DFT results

At the r2SCAN meta-GGA level, a Ga atom (bonded to 4 O; to 5 O without the defect; 2.30 Å from the defect) at an O vacancy (charge 0; the missing O was bonded to 2 Ga and 2 Zn; nearest metals Zn at 1.5 Å, Ga at 1.5 Å, Zn at 2.3 Å, Ga at 2.3 Å and Ga at 3.5 Å) in amorphous In-Ga-Zn oxide (In:Ga:Zn = 1:3:2) (remark: such values missed their lab check; a learned potential made the glass) shows a quadrupole interaction constant C_Q of the ⁷¹Ga nucleus of 21.3 MHz and an EFG asymmetry parameter η of 0.27.
At the r2SCAN meta-GGA level, a Ga atom (with a share of the trapped electrons; neighbours O at 1.87, 1.89 and 1.91 Å; nearest metal In at 2.67 Å; 1.78 Å from the defect) at an O vacancy (charge 0; the missing O was bonded to 1 In and 2 Ga; nearest metals In at 1.7 Å, Ga at 1.8 Å, Ga at 2.8 Å, Ga at 3.1 Å and In at 3.3 Å) in a-InGaO (In:Ga = 1:2) (remark: such values missed their lab check; a learned potential made the glass; includes a lasting rearrangement of the glass) shows a quadrupole interaction constant C_Q of the ⁷¹Ga nucleus of -16.3 MHz and an EFG asymmetry parameter η of 0.82.
At the HSE06 on r2SCAN geometries level, a Ga atom (bonded to 4 O; to 5 O without the defect; 3.87 Å from the defect) at an O vacancy holding one H (charge -1; as H on metal; the missing O was bonded to 3 Ga; nearest metals Ga at 1.9 Å, Ga at 2.0 Å, Ga at 2.5 Å, Ga at 2.9 Å and Zn at 3.0 Å) in a-GaZnO (Ga:Zn = 5:1) (remark: such values missed their lab check; a learned potential made the glass; metals trap two of the electrons; includes a lasting rearrangement of the glass) shows a quadrupole interaction constant C_Q of the ⁷¹Ga nucleus of 23.6 MHz.
At the LAK on r2SCAN geometries level, a Ga atom (bonded to 5 O; 3.77 Å from the defect) at interstitial H (charge -1; as H on metal; nearest metals Zn at 1.7 Å, Zn at 1.8 Å, Ga at 3.1 Å, Zn at 3.1 Å and Ga at 3.2 Å) in amorphous 3:2:1 indium-gallium-zinc oxide (remark: such values missed their lab check; a learned potential made the glass; usually not the lowest form at this charge) shows a quadrupole interaction constant C_Q of the ⁷¹Ga nucleus of 9.4 MHz.
According to LAK on r2SCAN geometries, a Ga atom (bonded to 4 O; 3.29 Å from the defect) at interstitial H (charge -1; as H on metal; nearest metals Zn at 1.6 Å, Zn at 2.2 Å, Zn at 2.4 Å, Zn at 2.8 Å and Ga at 2.8 Å) in a-GaZnO (Ga:Zn = 1:1) (remark: such values missed their lab check; a learned potential made the glass; usually not the lowest form at this charge; includes a lasting rearrangement of the glass) has a quadrupole interaction constant C_Q of the ⁷¹Ga nucleus of -17.0 MHz.
According to r2SCAN meta-GGA, a Ga atom (bonded to 5 O at 1.85 to 2.17 Å) in amorphous 1:4:1 indium-gallium-zinc oxide (defect-free, quenched sample 6) (remark: such values missed their lab check; a learned potential made the glass) has a quadrupole interaction constant C_Q of the ⁷¹Ga nucleus of -30.6 MHz and an EFG asymmetry parameter η of 0.40.
At the r2SCAN meta-GGA level, a Ga atom (bonded to 5 O at 1.88 to 2.00 Å) (the higher in coupling of 2 such) in a-InGaO (In:Ga = 1:5) (defect-free, quenched sample 4) (remark: such values missed their lab check; a learned potential made the glass) shows a quadrupole interaction constant C_Q of the ⁷¹Ga nucleus of 8.5 MHz and an EFG asymmetry parameter η of 0.49.
At the HSE06 on r2SCAN geometries level, a Ga atom (bonded to 4 O; 3.59 Å from the defect) at an O vacancy holding two H (charge +2; as one H on metal and a hydroxyl; the missing O was bonded to 2 Ga and 1 Zn; nearest metals Ga at 1.8 Å, Ga at 1.9 Å, Zn at 3.2 Å, Ga at 3.4 Å and Ga at 3.5 Å) in amorphous Ga-Zn oxide (Ga:Zn = 2:1) (remark: such values missed their lab check; a learned potential made the glass) shows a quadrupole interaction constant C_Q of the ⁷¹Ga nucleus of 5.9 MHz.
At the HSE06 on r2SCAN geometries level, a Ga atom (bonded to 4 O at 1.82 to 1.94 Å) in a-GaZnO (Ga:Zn = 1:2) (defect-free, quenched sample 4) (remark: such values missed their lab check; a learned potential made the glass) shows a quadrupole interaction constant C_Q of the ⁷¹Ga nucleus of 25.5 MHz.
At the LAK on r2SCAN geometries level, a Ga atom (bonded to 4 O; 3.77 Å from the defect) at an O vacancy holding one H (charge -1; as H on metal; the missing O was bonded to 2 In and 1 Ga; nearest metals Zn at 1.6 Å, Ga at 1.7 Å, In at 2.3 Å, In at 2.5 Å and In at 3.7 Å) in amorphous In-Ga-Zn oxide (In:Ga:Zn = 1:2:1) (remark: such values missed their lab check; a learned potential made the glass; metals trap two of the electrons, and in HSE06 such forms are almost never as stable as charge +1) shows a quadrupole interaction constant C_Q of the ⁷¹Ga nucleus of -14.3 MHz.
At the LAK on r2SCAN geometries level, a Ga atom (bonded to 4 O; 3.40 Å from the defect) at an O vacancy holding one H (charge +1; as H on metal; the missing O was bonded to 3 Ga; nearest metals Ga at 1.9 Å, Ga at 2.2 Å, Ga at 2.6 Å, Ga at 2.7 Å and Ga at 2.9 Å) in amorphous Ga2O3 (remark: such values missed their lab check; a learned potential made the glass) shows a quadrupole interaction constant C_Q of the ⁷¹Ga nucleus of 18.0 MHz.
At the HSE06 on r2SCAN geometries level, a Ga atom (bonded to 5 O; 2.54 Å from the defect) at interstitial H (charge +1; as a hydroxyl; nearest metals Zn at 2.5 Å, Ga at 2.5 Å, Zn at 2.5 Å, In at 2.7 Å and In at 2.7 Å) in amorphous In-Ga-Zn oxide (In:Ga:Zn = 2:1:2) (remark: such values missed their lab check; a learned potential made the glass; includes a lasting rearrangement of the glass) shows a quadrupole interaction constant C_Q of the ⁷¹Ga nucleus of -21.4 MHz.
According to r2SCAN meta-GGA, a Ga atom (bonded to 4 O; to 5 O without the defect; 2.64 Å from the defect) at interstitial H (charge -1; as H on metal; nearest metals Ga at 1.5 Å, In at 2.5 Å, Ga at 2.6 Å, Ga at 3.1 Å and In at 3.4 Å) in a-InGaO (In:Ga = 2:1) (remark: such values missed their lab check; a learned potential made the glass; usually not the lowest form at this charge; includes a lasting rearrangement of the glass) has a quadrupole interaction constant C_Q of the ⁷¹Ga nucleus of 29.6 MHz and an EFG asymmetry parameter η of 0.20.
According to HSE06 on r2SCAN geometries, a Ga atom (bonded to 4 O; 3.33 Å from the defect) at interstitial H (charge -1; as H on metal; nearest metals Zn at 1.6 Å, Zn at 1.7 Å, Zn at 2.8 Å, Zn at 2.8 Å and Ga at 2.9 Å) in amorphous In-Ga-Zn oxide (In:Ga:Zn = 1:3:6) (remark: such values missed their lab check; a learned potential made the glass; usually not the lowest form at this charge; includes a lasting rearrangement of the glass) has a quadrupole interaction constant C_Q of the ⁷¹Ga nucleus of 19.2 MHz.
At the LAK on r2SCAN geometries level, a Ga atom (bonded to 4 O; 3.11 Å from the defect) at an O vacancy with one H 2.3 Å away (charge -1; as H on metal; the missing O was bonded to 1 Ga and 3 Zn; the metals nearest to the vacant site are Zn at 1.3 Å, Ga at 1.5 Å, Zn at 2.0 Å, Zn at 2.4 Å and Zn at 3.5 Å) in amorphous Ga-Zn oxide (Ga:Zn = 1:5) (remark: such values missed their lab check; a learned potential made the glass; metals trap two of the electrons, and in HSE06 such forms are almost never as stable as charge +1) shows a quadrupole interaction constant C_Q of the ⁷¹Ga nucleus of -17.4 MHz.
According to HSE06 on r2SCAN geometries, a Ga atom (bonded to 4 O; 3.35 Å from the defect) at interstitial H (charge -1; as H on metal; nearest metals In at 1.8 Å, In at 1.9 Å, In at 3.1 Å, In at 3.3 Å and Ga at 3.4 Å) in amorphous 3:1:1 indium-gallium-zinc oxide (remark: such values missed their lab check; a learned potential made the glass; usually not the lowest form at this charge) has a quadrupole interaction constant C_Q of the ⁷¹Ga nucleus of 13.4 MHz.
At the HSE06 on r2SCAN geometries level, a Ga atom (bonded to 4 O; 3.64 Å from the defect) at an O vacancy (charge 0; the missing O was bonded to 1 In, 1 Ga and 1 Zn; nearest metals Ga at 1.6 Å, Zn at 1.6 Å, In at 1.9 Å, Ga at 3.5 Å and Ga at 3.6 Å) in a-InGaZnO<sub>4</sub> (cooling rate 3 K/ps) (remark: such values missed their lab check; a learned potential made the glass) shows a quadrupole interaction constant C_Q of the ⁷¹Ga nucleus of 13.2 MHz.
At the HSE06 on r2SCAN geometries level, a Ga atom (bonded to 4 O; 3.08 Å from the defect) at an O vacancy holding one H (charge -1; as H on metal; the missing O was bonded to 4 In; nearest metals In at 1.8 Å, In at 1.9 Å, In at 2.1 Å, In at 2.8 Å and Ga at 3.7 Å) in amorphous In-Ga-Zn oxide (In:Ga:Zn = 5:1:3) (remark: such values missed their lab check; a learned potential made the glass; it may ionize in a larger cell; metals trap two of the electrons, and in HSE06 such forms are almost never as stable as charge +1) shows a quadrupole interaction constant C_Q of the ⁷¹Ga nucleus of -17.4 MHz.
According to HSE06 on r2SCAN geometries, a Ga atom (bonded to 4 O; 3.40 Å from the defect) at an O vacancy (charge +2; the missing O was bonded to 2 In and 1 Ga; nearest metals In at 2.1 Å, In at 2.4 Å, Ga at 2.8 Å, Ga at 3.1 Å and Zn at 3.3 Å) in amorphous 2:3:1 indium-gallium-zinc oxide (remark: such values missed their lab check; a learned potential made the glass; includes a lasting rearrangement of the glass) has a quadrupole interaction constant C_Q of the ⁷¹Ga nucleus of 16.4 MHz.